First-principles data

Crystal & Symmetry & Case & Theory & Result \\
\hline
Mo2RuB2 & Pnnm & (110) surface & DFT-r2SCAN & γ$_{surf}$ 3.0 J/m² \\
CuGa$_{7}$Si$_{8}$O$_{28}$ & #1 & - & DFT-r2SCAN & bulk modulus K 127 GPa \\
magnesium niobium oxide (MgNb$_{4}$O$_{10}$) & #1 & - & DFT-r2SCAN & cell volume per atom 12 Å^3/atom \\
LiTaTeO$_{6}$ & #146 & (01$\bar{1}$5)-oriented surface & DFT-r2SCAN & γ$_{surf}$ 1.4 J/m² \\
β-ZrSi & Cmcm & (111) surface & DFT-r2SCAN & γ$_{surf}$ 1.6 J/m² \\
defect chalcopyrite CdIn2Te4 & I-4 & - & G0W0 from r2SCAN (with r2SCAN's spin-orbit coupling added) & calculated lowest direct energy gap at the G0W0 level including spin–orbit interaction 1.60 eV; calculated E$_{g}$,dir − E$_{g}$ (G0W0+SOC) 0.00 eV \\
samarium zirconium sulfide (Sm$_{2}$ZrS$_{5}$) & #62 & - & r2SCAN+rVV10 & cell volume per atom 21 Å^3/atom \\
Zn8Se7S & F-43m & - & DFT-HSE06 & calculated energy gap 2.4 eV \\